{"formula": "V12Al3Sb", "sg": "Pmmm", "xc": "r2SCAN", "ρλ along the worst axis [×10⁻¹⁶ Ω m²]": 20.9, "current spin polarization [%]": -2}
{"formula": "In8Bi", "sg": "I4/mmm", "xc": "r2SCAN", "unscreened Drude plasma frequency ħω_p [eV]": 7.76, "lowest principal unscreened plasma frequency [eV]": 7.64, "position of the lowest plasmon resonance [eV]": 11.11, "plasmonic quality factor −ε1/ε2 at 633 nm": 1.7, "solar-weighted absorptance of an optically thick sample [%]": 14, "luminous transmittance of a 10 nm thick film [%]": 15}